{"compound": "Ca + Cd system (two neutral atoms in free space)", "system": "lowest-energy state found, with respect to the isolated atoms", "method": "scalar-relativistic ωB97M-V", "remark": "not checked against measurements", "energy relative to the separated atoms at R = 1.2 Å [eV]": 64.81, "energy relative to the separated atoms at R = 1.3 Å [eV]": 44.97, "energy relative to the separated atoms at R = 1.4 Å [eV]": 31.62, "energy relative to the separated atoms at R = 1.5 Å [eV]": 22.60, "energy relative to the separated atoms at R = 1.6 Å [eV]": 16.46, "energy relative to the separated atoms at R = 1.8 Å [eV]": 9.227}
{"compound": "gas-phase dissociative ionization e⁻ + CH2=CMeCOOMe → CH3C(CH2)CO⁺ + OCH3 + 2 e⁻", "system": "parent molecule: methyl methacrylate", "method": "CCSD(T)//ωB97X-D3(BJ)", "thermochemical threshold at 0 K [eV]": 10.94}
{"compound": "N₂ adsorbed on Rh(111) with an O precoverage of 9.9 nm⁻²", "system": "1.01 nm² of surface per periodic cell", "method": "rev-vdW-DF2", "remark": "this method missed its lab check on clean surfaces; the search may have missed a lower arrangement of the layer; it binds differently on the clean surface", "change in adsorption energy relative to the clean surface (positive = weaker binding) [eV]": 0.50}
{"compound": "scission of surface-bound AlH(CH₃)₂Cl into surface-bound AlH(CH₃)Cl and CH₃ on the Al/Sc termination of Al₃Sc(111)", "method": "optB88-vdW//rev-vdW-DF2", "remark": "this method puts whole depositions too far uphill", "energy of reaction with all species adsorbed separately [eV]": 0.10}
{"compound": "gas-phase bond cleavage in SnCl₄(NH₃)⁻ yielding SnCl₃(NH₃) + Cl⁻", "method": "ωB97M-V//ωB97X-D3(BJ)", "remark": "not checked against measurements", "dissociation energy (T = 0 K) [eV]": 1.93}
{"compound": "YRu₂Si₂", "space_group": "I4/mmm", "system": "monocrystalline with (110) top facet, current flow in the plane of that facet and normal to [11̄1], zero surface specularity", "method": "r2SCAN + a Boltzmann size-effect model", "remark": "not checked against measurements; its bulk resistivity comes from a calculation that missed its lab check", "electrical resistivity as a 5 nm thin film at 295 K [uOhm cm]": 25.3, "electrical resistivity as a 10 nm thin film at 295 K [uOhm cm]": 20.9, "electrical resistivity as a 20 nm thin film at 295 K [uOhm cm]": 18.6}
{"compound": "hydroxylated hexagonal La2O3(0001), with 10.0 OH per nm²", "system": "reaction O-H* + SiMe3(NMe2) → O-SiMe3* + HNMe2 (SiMe3(NMe2) = (dimethylamino)trimethylsilane), 1.20 nm² cell, gas at 10 Pa", "method": "transition-state theory on r2SCAN+rVV10", "remark": "this method missed its lab check on sticking probabilities; the slab has a lower form; the surface has many forms, and lower ones may exist", "Arrhenius activation energy for reaction from the adsorbed state (250 °C) [eV]": 0.95, "log10 of the prefactor of the reaction from the adsorbed state in s⁻¹ at 250 °C": 10.7, "log10 of the rate constant from the adsorbed state in s⁻¹ at 250 °C": 1.5, "common logarithm of the rate coefficient for the reverse process (per second) at 250 °C": -8.3, "log10 of the reaction probability at 250 °C": -9.9}
{"compound": "Fe + Ga system (two neutral atoms in free space)", "system": "lowest-lying state found, unrestricted orbitals", "method": "scalar-relativistic LDA", "remark": "unlike r2SCAN's", "net number of unpaired spins at a separation of 1.2 Å": 1}
{"compound": "slab model of the monoclinic ZrO₂ (1̄11) surface (P21/c, free-standing, 4 cation layers)", "system": "uncovered surfaces", "method": "LDA on r2SCAN+rVV10 geometries", "remark": "not checked against measurements", "E_surf (mean of both faces) [J m-2]": 1.29, "ΔE_tot w.r.t. the bulk P21/c phase [meV per cation]": 447.9, "abs. face-to-face vacuum-level offset [eV]": 0.00}
{"compound": "amorphous-phase InGaZnO₄", "system": "O atom (bonded to 1 Ga and 2 Zn; to 1 In, 1 Ga and 2 Zn without the defect; 3.00 Å from the defect) at an O vacancy (charge +2; the missing O was bonded to 1 Ga and 2 Zn; nearest metals Zn at 2.2 Å, Ga at 2.5 Å, Zn at 2.8 Å, Ga at 3.1 Å and Ga at 3.5 Å)", "method": "LAK on r2SCAN geometries", "remark": "such values missed their lab check; a learned potential made the glass", "nuclear quadrupole coupling constant C_Q of ¹⁷O [MHz]": 4.56}
{"compound": "gaseous C3F8⁻", "system": "doublet, much stretched, anion of: octafluoropropane", "method": "ωB97X-D3(BJ)", "remark": "the ion is at best metastable", "minimum C atomic spin population (Hirshfeld)": 0.05, "maximum Hirshfeld atomic spin population for C": 0.47}
{"compound": "reaction Al(CH2CHCH2)(N(CH3)2)2* → Al(N(CH3)2)2* + CH2CHCH2* on Al/Ir-terminated IrAl(110)", "method": "harmonic transition-state theory on optB88-vdW//rev-vdW-DF2", "remark": "the same calculation in rev-vdW-DF2 missed its lab check on barriers", "log10 of the rate constant of the forward reaction in s⁻¹ at 200 °C": 5.0, "log10 of the rate constant of the forward reaction in s⁻¹ at 300 °C": 6.5, "log10 of the rate constant of the forward reaction in s⁻¹ at 400 °C": 7.6, "log10 kb (s⁻¹ per site, unit coverages) at 300 °C": 1.7, "log10 of the probability of reaction per surface impingement from the gas at 300 °C": 0.0}
{"compound": "bare Cu(111)", "system": "reaction C6H6 → C6H5* + H* (by C-H scission), 0.88 nm² cell", "method": "r2SCAN+rVV10", "Bader net atomic charge of the reacting C at the saddle point [e]": -0.26, "Bader net atomic charge of the reacting H at the saddle point [e]": -0.07}
{"compound": "complexation of aqueous [Ge(HO₂)(OH)₃(H₂O)] by H₂O₂ to form [Ge(HO₂)₂(OH)₂(H₂O)] with loss of H₂O", "system": "ligand, in any protonation state: peroxide", "method": "PBE0-D3(BJ)/SMD//B3LYP-D4 with 12 explicit outer waters", "remark": "not checked against measurements, and ωB97M-V/SMD's mean absolute error on binding constants is 1.8 log units", "base-10 logarithm of the equilibrium constant at 25 °C": -3.2}
{"compound": "H interstitial near the interfaces of HfO₂ on SiO₂ on Si(001)", "system": "d = 0.2 Å into a-SiO₂ from interface #1, Si(001) (upper face)/SiO₂, CN = 2 (to Si) for q = +1, CN = 1 (to Si) for q = -1", "method": "DFT-r2SCAN", "remark": "one site in one model; a metastable level in HSE06; the same calculation in HSE06 missed its lab check", "thermodynamic charge-state transition energy (0/-1) from the top of the silicon valence band [eV]": 0.43}
{"compound": "Al(dmap) adsorbed on Al/Ni-terminated NiAl(110)", "system": "dmap: 1-dimethylamino-2-propoxide", "method": "rev-vdW-DF2", "net adsorbate charge (Bader partitioning of the electron density) [e]": 0.94, "ΔΦ (after minus before adsorption) at one adsorbate per 0.94 nm² [eV]": -1.71, "ω_max of the adsorbate (harmonic) [cm^-1]": 3034}